First-principles data

Bi2Al5AsSe3 [Pmm2, orthorhombic] was studied in SevenNet-l3i5 (machine-learned potential), where its atomic volume equals 30 Å^3/atom.